Simulation summary

At the LC-ωPBE-D3(BJ)/SMD//B3LYP-D4 level, the aqueous cleavage of the Ge-O bond of Ge(OGeH3)2(OH)-OGeH3 (a cluster model of GeO2) by water (3 further explicit waters, in pure water, associative path) (remark: this method missed its lab check) shows a free energy of the pre-reaction complex with respect to the isolated reactants at 25 °C of 11.6 kJ mol⁻¹, a G(TS1) − ΣG(isolated reactants) at 25 °C (Ge–O bond formation and 2 H transfers) of 68.7 kJ mol⁻¹, a G(first intermediate, adduct) − G(separated reactants) at 25 °C of 40.4 kJ mol⁻¹, a Gibbs free energy of the second intermediate (adduct) relative to the separated reactants at 25 °C of 38.8 kJ mol⁻¹, a G_rel(TS2) at 25 °C (Ge–O bond rupture, isolated reactants = 0) of 39.1 kJ mol⁻¹ and a Gibbs free energy of the product complex relative to the separated reactants at 25 °C of 23.2 kJ mol⁻¹.

According to r²SCAN-D4/SMD//B3LYP-D4, H3PO4-mediated Si–O bond scission in the SiO2 model cluster Si(OH)2F-OSi(OH)3 in water (3 additional explicit water molecules, 1 M etchant, associative mechanism) (remark: this method missed its lab check) has a free energy of the pre-reaction complex with respect to the isolated reactants at 25 °C of -7.7 kJ mol⁻¹ and a G(first intermediate, adduct) − G(separated reactants) at 25 °C of 10.5 kJ mol⁻¹.

At the LC-ωPBE-D3(BJ)/SMD//B3LYP-D4 level, the aqueous cleavage of the Si-Ge bond of Si(OH)2-Ge on an edge of a ten-atom cage cut from silicon and capped with H, as on a (100) face, with Si elsewhere (a cluster model of SiGe) by HF (3 additional explicit water molecules, 1 M etchant, associative mechanism) (remark: this method missed its lab check) shows a free energy of the pre-reaction complex with respect to the isolated reactants at 25 °C of 17.4 kJ mol⁻¹, a relative Gibbs energy of TS1 (Si-F bond forming and H transfer, 25 °C, separated reactants taken as zero) of 57.5 kJ mol⁻¹, a G(first intermediate, adduct) − G(separated reactants) at 25 °C of 59.1 kJ mol⁻¹, a Gibbs free energy of the second intermediate (bond cleaved, new group on the central atom) relative to the separated reactants at 25 °C of 54.2 kJ mol⁻¹, a relative free energy of TS3 (2 H transfers, 25 °C, isolated reactants = 0) of 57.7 kJ mol⁻¹ and a Gibbs free energy of the product complex relative to the separated reactants at 25 °C of -63.7 kJ mol⁻¹.

According to r²SCAN-D4/SMD//B3LYP-D4, the Cd(OH)(H2O)2-SeH + Br2 reaction in water (Cd–Se bond oxidation, cluster model of CdSe) (extra explicit H2O: 3, etchant: 1 mol/L, reaction type: multistep oxidation) (remark: this method missed its lab check; includes the metal's uptake of water; the metal may hold too few waters) has a free energy of the pre-reaction complex with respect to the isolated reactants at 25 °C of -5.5 kJ mol⁻¹, a Gibbs energy of intermediate II relative to the separated reactants, post-oxidant-cleavage, bond intact, no new non-water group on the metal, 25 °C of -88.5 kJ mol⁻¹, a Gibbs energy of the third intermediate relative to the separated reactants (with the bond whole and no new group other than water on the metal after the oxidant has split, 25 °C) of -121.7 kJ/mol, a ΔG (separated reactants → TS4, Cd–Br bond forms, T = 25 °C) of -119.8 kJ mol⁻¹, a Gibbs energy of the fourth intermediate relative to the separated reactants (with the bond whole and a new group other than water on the metal after the oxidant has split, 25 °C) of -122.5 kJ/mol and a Gibbs free energy of the product complex relative to the separated reactants at 25 °C of -157.8 kJ mol⁻¹.

At the ωB97M-V/SMD//B3LYP-D4 level, HCl-mediated Sc–O bond scission in the Sc2O3 model cluster Sc(OH)2(H2O)-OSc(OH)2(H2O) in water (1 M pre-complexed etchant, +3 explicit H2O, new metal-ligand bond forms first) (remark: this method missed its lab check; includes the metal's uptake of water; the metal may hold too few waters; forms with a further bridge, which can be much lower, were left out) shows a free energy of the pre-reaction complex with respect to the isolated reactants at 25 °C of -127.9 kJ mol⁻¹, a Gibbs energy with respect to the infinitely separated reactants of the intermediate with the bond intact and a new group other than water coordinated to the metal at 25 °C of -140.7 kJ mol⁻¹, a G_rel(TS2) at 25 °C (Sc–O bond rupture, isolated reactants = 0) of -92.3 kJ mol⁻¹ and a Gibbs free energy of the product complex relative to the separated reactants at 25 °C of -103.5 kJ mol⁻¹.

At the ωB97M-V/C-PCM//B3LYP-D4 level, aqueous Si-N acid hydrolysis of Si(NH2)3-NH2 (SiN cluster model) with H3O⁺ (2 additional explicit water molecules, 1 M etchant, associative mechanism) (remark: this method missed its lab check) shows a free energy of the pre-reaction complex with respect to the isolated reactants at 25 °C of -38.2 kJ mol⁻¹, a free energy of the Si–O bond-forming transition state TS1 relative to the isolated reactants at 25 °C of -31.0 kJ mol⁻¹, a G(first intermediate, adduct) − G(separated reactants) at 25 °C of -39.2 kJ mol⁻¹, a Gibbs free energy of TS2 (3 H transfers) relative to the separated reactants at 25 °C of -26.2 kJ mol⁻¹, a Gibbs free energy of the second intermediate (adduct) relative to the separated reactants at 25 °C of -109.5 kJ mol⁻¹ and a Gibbs free energy change from the isolated reactants to transition state 3 (silicon–nitrogen bond scission) at 25 °C of -79.1 kJ mol⁻¹.

According to LC-ωPBE-D3(BJ)/SMD//B3LYP-D4, the aqueous cleavage of the Si-N bond of Si(OH)3-NHSiH3 (a cluster model of silicon nitride) by H3PO4 with H3O⁺ (3 further explicit waters, etchant at 1 mol/L, its parts already together, associative path) (remark: this method missed its lab check) has a free energy of the pre-reaction complex with respect to the isolated reactants at 25 °C of 14.7 kJ mol⁻¹, a free energy of the Si–O bond-forming transition state TS1 relative to the isolated reactants at 25 °C of 40.2 kJ mol⁻¹, a ΔG(separated reactants → intermediate adduct) at 25 °C of 1.1 kJ mol⁻¹, a G_rel(TS2) at 25 °C (Si–N bond rupture, isolated reactants = 0) of 20.0 kJ mol⁻¹ and a Gibbs free energy of the product complex relative to the separated reactants at 25 °C of -44.9 kJ mol⁻¹.

According to LC-ωPBE-D3(BJ)/SMD//B3LYP-D4, the splitting of Si(CH3)3-NHSiH3 (model cluster for SiCN) at its Si–N bond by the HF2⁻ anion together with the NH4⁺ cation in aqueous medium (direct reaction with 1 M pre-associated etchant without forming an adduct, 3 extra explicit solvent waters) (remark: this method missed its lab check) has a free energy of the pre-reaction complex with respect to the isolated reactants at 25 °C of 22.3 kJ mol⁻¹, a free energy of activation (ΔG‡) measured from the separate reactants for replacing the Si-N bond with Si-F at 25 °C of 60.0 kJ mol⁻¹ and a Gibbs free energy of the product complex relative to the separated reactants at 25 °C of -5.9 kJ mol⁻¹.

At the ωB97M-V/SMD//B3LYP-D4 level, Si-Ge bond breaking by H2O, with assistance from NH3, in the water-solvated Si(OH)3-GeH3 cluster model of SiGe (3 additional explicit water molecules, 1 M etchant, associative mechanism) (remark: this method missed its lab check) shows a free energy of the pre-reaction complex with respect to the isolated reactants at 25 °C of 14.4 kJ mol⁻¹, a free energy of the Si–O bond-forming transition state TS1 relative to the isolated reactants at 25 °C of 58.2 kJ mol⁻¹, a G(first intermediate, adduct) − G(separated reactants) at 25 °C of 53.9 kJ mol⁻¹, a Gibbs free energy of the second intermediate (adduct) relative to the separated reactants at 25 °C of 41.7 kJ mol⁻¹, a ΔG(INT3) vs. separated reactants (bond broken, new group on the center, 25 °C) of -4.7 kJ mol⁻¹ and a G(TS4) − G(separated reactants) for H transfer at 25 °C of 10.4 kJ mol⁻¹.

At the PBE0-D3(BJ)/SMD//B3LYP-D4 level, Ge–O scission in GeH3-OH(aq) by HF + H3O⁺ (extra explicit H2O: 3, etchant: 1 mol/L, preassociated, mechanism: associative) (remark: this method missed its lab check) shows a free energy of the pre-reaction complex with respect to the isolated reactants at 25 °C of 16.7 kJ mol⁻¹.

According to ωB97M-V/SMD//B3LYP-D4, the aqueous cleavage of the Si-N bond of Si(NH2)(OH)2-NH2 (a cluster model of silicon nitride) by water (helped by NH3) (3 further explicit waters, etchant at 1 mol/L, associative path) (remark: this method missed its lab check) has a free energy of the pre-reaction complex with respect to the isolated reactants at 25 °C of 22.9 kJ mol⁻¹, a relative Gibbs energy of TS1 (Si-O bond forming and H transfer, 25 °C, separated reactants taken as zero) of 51.5 kJ mol⁻¹, a G(first intermediate, adduct) − G(separated reactants) at 25 °C of 20.6 kJ mol⁻¹, a Gibbs free energy of the second intermediate (adduct) relative to the separated reactants at 25 °C of -1.0 kJ mol⁻¹, a Gibbs free energy change from the isolated reactants to transition state 3 (silicon–nitrogen bond scission) at 25 °C of 7.7 kJ mol⁻¹ and a Gibbs free energy of the product complex relative to the separated reactants at 25 °C of -36.4 kJ mol⁻¹.

At the LC-ωPBE-D3(BJ)/SMD//B3LYP-D4 level, the splitting of MoO2(OH)-OMoO2OH (model cluster for MoO3) at its Mo–O bond by the HF2⁻ anion together with the NH4⁺ cation in aqueous medium (1 M pre-complexed etchant, +3 explicit H2O, new metal-ligand bond forms first) (remark: this method missed its lab check; includes the metal's uptake of water; the metal may hold too few waters; forms with a further bridge, which can be much lower, were left out) shows a free energy of the pre-reaction complex with respect to the isolated reactants at 25 °C of -1.2 kJ mol⁻¹, a Gibbs energy with respect to the infinitely separated reactants of the intermediate with the bond intact and a new group other than water coordinated to the metal at 25 °C of -31.3 kJ mol⁻¹ and a Gibbs free energy of the product complex relative to the separated reactants at 25 °C of -2.6 kJ mol⁻¹.

According to ωB97M-V/C-PCM//B3LYP-D4, the aqueous cleavage of the Si-H bond of Si(SiH3)F2-H (a cluster model of silicon) by water (helped by H3PO4) (3 further explicit waters, etchant at 1 mol/L, associative path) (remark: this method missed its lab check) has a free energy of the pre-reaction complex with respect to the isolated reactants at 25 °C of 17.0 kJ mol⁻¹, a relative Gibbs energy of TS1 (Si-O bond forming and H transfer, 25 °C, separated reactants taken as zero) of 69.0 kJ mol⁻¹, a ΔG(separated reactants → intermediate adduct) at 25 °C of 47.3 kJ mol⁻¹, a Gibbs free energy of TS2 (Si–H bond cleavage with H transfer) relative to the separated reactants at 25 °C of 71.8 kJ mol⁻¹ and a Gibbs free energy of the product complex relative to the separated reactants at 25 °C of -76.3 kJ mol⁻¹.

At the LC-ωPBE-D3(BJ)/SMD//B3LYP-D4 level, the aqueous cleavage of the Si-C bond of Si(OH)F2-CH2SiH3 (a cluster model of SiC or SiCO) by HF with H3O⁺ (3 further explicit waters, etchant at 1 mol/L, its parts already together, associative path) (remark: this method missed its lab check) shows a free energy of the pre-reaction complex with respect to the isolated reactants at 25 °C of 22.3 kJ mol⁻¹, a relative Gibbs energy of TS1 (Si-F bond forming and H transfer, 25 °C, separated reactants taken as zero) of 55.2 kJ mol⁻¹, a ΔG(separated reactants → intermediate adduct) at 25 °C of 35.3 kJ mol⁻¹, a free-energy barrier height of TS2 vs. free reactants (Si–O made, Si–C broken, H transferred), 25 °C of 150.2 kJ mol⁻¹ and a Gibbs free energy of the product complex relative to the separated reactants at 25 °C of -47.4 kJ mol⁻¹.

According to LC-ωPBE-D3(BJ)/SMD//B3LYP-D4, silicon cluster Si(SiH3)F2-H: Si-H cleavage by aqueous HF2⁻ with NH4⁺ (extra explicit H2O: 3, etchant: 1 mol/L, preassociated, mechanism: associative) (remark: this method missed its lab check) has a free energy of the pre-reaction complex with respect to the isolated reactants at 25 °C of 25.7 kJ mol⁻¹, a G(first intermediate, adduct) − G(separated reactants) at 25 °C of -4.3 kJ mol⁻¹, a Gibbs free energy of TS2 (Si–F bond formation with H transfer) relative to the separated reactants at 25 °C of 32.4 kJ mol⁻¹, a Gibbs free energy of the second intermediate (adduct) relative to the separated reactants at 25 °C of 29.8 kJ mol⁻¹, a TS3 Gibbs energy relative to the reactant asymptote, Si-H rupture with H transfer, 25 °C of 41.1 kJ mol⁻¹ and a Gibbs free energy of the product complex relative to the separated reactants at 25 °C of -110.3 kJ mol⁻¹.

At the r²SCAN-D4/SMD//B3LYP-D4 level, Si-N bond scission by aqueous H3PO4 in SiF3-NHSiH3 (a model cluster for Si3N4) (1 extra explicit H2O, 1 M etchant, associative mechanism) (remark: this method missed its lab check) shows a free energy of the pre-reaction complex with respect to the isolated reactants at 25 °C of 18.4 kJ mol⁻¹, a free energy of the Si–O bond-forming transition state TS1 relative to the isolated reactants at 25 °C of 25.8 kJ mol⁻¹, a G(first intermediate, adduct) − G(separated reactants) at 25 °C of 5.0 kJ mol⁻¹, a Gibbs energy ΔG of transition state 2 (transfer of hydrogen) relative to the infinitely separated reactants at 25 °C of 11.6 kJ mol⁻¹, a Gibbs free energy of the second intermediate (adduct) relative to the separated reactants at 25 °C of -13.6 kJ mol⁻¹ and a Gibbs free energy of TS3 (Si-O bond formation) relative to the separated reactants at 25 °C of 0.1 kJ mol⁻¹.